DFT results

When Si-site B in BeSiSb2 (I-42d, No. 122) (1/8 substitution) is calculated with HSE (remark: doubtful: it includes the strain energy of another functional's geometry), the energy of substitution is 1.38 eV.